First-principles data

Calculations on an O atom (in C2H3O2; bonded to C, and to Hf of the surface; one of 2 alike) of reacted acetic acid (split into C2H3O2 (on Hf) and H (on O)) on clean m-HfO2(-111) (at a coverage of 0.76/nm²) with r²SCAN+rVV10 (remark: other products may be lower) yield a d(O–C) of 1.26 angstrom, an interatomic distance of the O-Hf bond (adsorbate to substrate) of 2.16 angstrom and a height z (z = 0 at the top heavy atom of the adsorbate-free surface) of 0.9 angstrom.
Calculations on an O atom (in C5O5W; bonded to C, and to Mo of the surface) of reacted W(CO)6 (split into C5O5W (on Mo and O) and CO (on Mo)) on Mo(110) with half a monolayer of O adsorbed at three-fold hollows in a (2×1) pattern (at a coverage of 0.89/nm²) with r²SCAN+rVV10 (remark: other products may be lower) yield a d(O–C) of 1.17 angstrom, an interatomic distance of the O-Mo bond (adsorbate to substrate) of 2.56 angstrom and a height z (z = 0 at the top heavy atom of the adsorbate-free surface) of 1.3 angstrom.
Calculations on an O atom (in C3H9OSi; bonded to C and Si; accepting an H bond from O) of the adsorbed product of the step O-SiMe3* + H2O2 → O-SiMe2(OMe)* + H2O (earlier: SiMe3(NMe2) binds at O-H and loses NMe2 as HNMe2) on low-cristobalite SiO2 (101) facet terminated by single silanols at 4.9/nm² (at a coverage of 0.61/nm²) with r²SCAN+rVV10 (remark: the product may have lower forms) yield a d(O–C) of 1.43 angstrom, a d(O–Si) of 1.66 angstrom, a H···A contact length of the accepted hydrogen bond (D = O) of 1.65 angstrom and a height z (z = 0 at the top heavy atom of the adsorbate-free surface) of 1.6 angstrom.
With r²SCAN+rVV10, we obtain for an O atom (bonded to C; one of 5 alike) of intact adsorbed Mo(CO)6 on hydroxylated m-ZrO2(-111) slab with 4.5 bridge-bonded OH per nm² of surface (at a coverage of 0.75/nm²) a d(O–C) of 1.14 angstrom and a height z (z = 0 at the top heavy atom of the adsorbate-free surface) of 5.0 angstrom.
Calculations on an O atom (bonded to C, and to Ru of the surface; accepting an H bond from O) of intact adsorbed acetylacetone (enol) on bare Ru(0001) slab (at a coverage of 0.99/nm²) with r²SCAN+rVV10 yield a d(O–C) of 1.33 angstrom, an interatomic distance of the O-Ru bond (adsorbate to substrate) of 2.11 angstrom, a H···A contact length of the accepted hydrogen bond (D = O) of 1.58 angstrom and a height z (z = 0 at the top heavy atom of the adsorbate-free surface) of 2.1 angstrom.
With HSE06 at r²SCAN's lattice, we obtain for the O_i-N_C complex in 4H-silicon carbide (4H polytype, charge state +1, point group Cs) an O–C bond length at the defect of 1.408 angstrom and an interatomic distance d_N–Si from the defect N, averaged over 3 adjacent Si atoms of 1.842 angstrom.
With r²SCAN+rVV10, we obtain for an O atom (in CHO2; bonded to C; accepting an H bond from O) of reacted HCOOH (split into CHO2 (on Al) and H (on O)) on amorphous Al2O3 with 7.2 OH per nm² (coverage 0.90 per nm²) (remark: one small patch, and a learned potential made the glass; the surface is metastable, as it has a lower form; other products may be lower) a d(O–C) of 1.24 angstrom, a H···A contact length of the accepted hydrogen bond (D = O) of 1.42 angstrom and a height z (z = 0 at the top heavy atom of the adsorbate-free surface) of 1.3 angstrom.
With r²SCAN+rVV10, we obtain for an O atom (bonded to C and Si, and to Ir of the surface) of intact adsorbed SiMe3(OMe) on (111) surface of iridium with 25% of its fcc hollows occupied by oxygen in a 2×2 superstructure (at a coverage of 0.98/nm²) (remark: a bond of the surface opens) a d(O–C) of 1.43 angstrom, a d(O–Si) of 1.70 angstrom, an interatomic distance of the O-Ir bond (adsorbate to substrate) of 2.46 angstrom and a height z (z = 0 at the top heavy atom of the adsorbate-free surface) of 1.2 angstrom.
With RPBE at r²SCAN's lattice, we obtain for the O_i-C_N complex in beta-silicon nitride [P63/m] (defect charge +1, Cs point symmetry) an O–C bond length at the defect of 1.251 angstrom.
Calculations on an O atom (in CO; bonded to C) of the adsorbed product of the step Mo(CO)6 → Mo(CO)5* + CO* on bare Cu(111) slab (at a coverage of 1.14/nm²) with r²SCAN+rVV10 (remark: the product may have lower forms) yield a d(O–C) of 1.17 angstrom and a height z (z = 0 at the top heavy atom of the adsorbate-free surface) of 2.6 angstrom.
Calculations on an O atom (in C8H8O2Ru; bonded to C, and to W of the surface; one of 2 alike) of reacted tricarbonyl(1,3-cyclohexadiene)ruthenium (split into C8H8O2Ru (on W) and CO (on W)) on bare W(110) slab (at a coverage of 0.88/nm²) with r²SCAN+rVV10 (remark: other products may be lower) yield a d(O–C) of 1.33 angstrom, an interatomic distance of the O-W bond (adsorbate to substrate) of 2.04 angstrom and a height z (z = 0 at the top heavy atom of the adsorbate-free surface) of 2.1 angstrom.
Calculations on an O atom (bonded to C, and to Al of the surface) of intact adsorbed COS on pristine RuAl (110) facet (at a coverage of 1.00/nm²) with r²SCAN+rVV10 (remark: at best metastable, as a reacted form is lower) yield a d(O–C) of 1.31 angstrom, an interatomic distance of the O-Al bond (adsorbate to substrate) of 1.92 angstrom and a height z (z = 0 at the top heavy atom of the adsorbate-free surface) of 1.9 angstrom.
With r²SCAN+rVV10, we obtain for an O atom (in CHO2; bonded to C, and to Si of the surface) of reacted HCOOH (split into CHO2 (on Si) and H (on Si)) on bare Si(100), with buckled dimers (p(2×2)) (coverage 0.85 per nm²) (remark: other products may be lower) a d(O–C) of 1.33 angstrom, an interatomic distance of the O-Si bond (adsorbate to substrate) of 1.72 angstrom and a height z (z = 0 at the top heavy atom of the adsorbate-free surface) of 1.3 angstrom.
With r²SCAN+rVV10, we obtain for an O atom (in CO; bonded to C) of reacted COS (split into CO (on Ni) and S (on Al and Ni)) on pristine NiAl (110) facet (at a coverage of 1.08/nm²) (remark: other products may be lower) a d(O–C) of 1.15 angstrom and a height z (z = 0 at the top heavy atom of the adsorbate-free surface) of 2.9 angstrom.